Computed values

| compound | space group | case | functional | computed E<sub>g</sub> (direct) [eV] |
|---|---|---|---|---|
| hexagonal SnCsSb | No. 186 | (11-20) face, 6.7 Å thick layer | HSE12s | 1.023 |